First-principles data

r²SCAN run on V-Ni-Pt compound VNi2Pt (P4/mmm, no. 123) finished: ρ = 12.23 g/cm3, cohesive energy of the solid = 5.24 eV atom⁻¹, DOS at the Fermi level = 1.029 per eV per atom
HSE06 run on BaCaHf2O6 (I4mm) finished: calculated minimum direct band gap = 5.30 eV
HSE06 run on AsIn4P3 (Amm2, no. 38) finished: net magnetization = 0.00 μ_B/atom
r²SCAN+rVV10 run on Sc5SbTe5 (C2/m), (010) surface finished: work function Φ = 3.79 eV
r²SCAN run on YSb3Te6 (R3m) finished: G = 15 GPa, Young's modulus (Y) = 38 GPa
r²SCAN+rVV10 run on La3Ga4Ge4 (Immm), (107) surface finished: work function Φ = 3.86 eV
vdW-DF-cx run on bismuth indium telluride (Bi2In2Te5) (P-3m1, no. 164) finished: mean atomic volume = 31.9 Å3/atom
PBEsol run on lutetium ruthenium boride (LuRuB2) (Pnma, no. 62), (101) surface plane finished: work function Φ = 2.86 eV
HSE06 run on ClF71Se12 (P1, no. 1) finished: calculated VBM–CBM gap = 4.28 eV
r²SCAN+U+rVV10 run on MoCl3 (P-31c) finished: bulk modulus = 19 GPa
r²SCAN+rVV10 run on Pd-Pb-Sn-Bi compound Pd4PbSnBi2 (Cm, no. 8) finished: E_form = -0.33 eV atom⁻¹
r²SCAN+rVV10 run on Ti4O5 (I4/m) finished: mean atomic volume = 9.9 Å3/atom